hexagonal Nb3Ti3Ge2Si (P-62m); DFT (r2SCAN); average DOS within approximately ±0.2 eV of the Fermi level 0.726 states/eV per atom
cubic GaCoNiV (F-43m); DFT (PBEsol); average DOS within approximately ±0.2 eV of the Fermi level 1.181 states/eV per atom; average vF 1.630 10⁵ m/s; spin polarisation of the electronic states near the Fermi level -22.90 %; largest atomic spin magnetic moment 0.422 μB
CoFe2Si (Fm-3m); DFT-LDA; average DOS within approximately ±0.2 eV of the Fermi level 1.312 states/eV per atom; average vF 1.865 10⁵ m/s; spin polarisation of the electronic states near the Fermi level -49.01 %; largest atomic spin magnetic moment 1.578 μB
D03-ordered AlFe3, -1% (111) biaxial strain; hybrid DFT (HSE06); average DOS within approximately ±0.2 eV of the Fermi level 0.436 states/eV per atom; spin polarisation of the electronic states near the Fermi level -46.46 %; largest atomic spin magnetic moment 2.901 μB; vs measured: unstrained AlFe3 (DO3, Fm-3m): ordered moment 2.16 μB (for Fe, 298 K, Fe_II site (8 Fe neighbours), spin moment, neutron diffraction)